Simulation summary

Crystal, Case, Method, Remark, Segregation energy relative to a substitutional site in bulk RhAl (negative = favorable segregation) [eV]
Ru substituting for Al at the Σ5 (310)[001] symmetric tilt grain boundary in CsCl-type RhAl, "substituting on the most compressed Al site, one solute atom per 0.84 nm²", DFT-r2SCAN, "not checked against measurements; a lower, rearranged form isn't counted", -0.01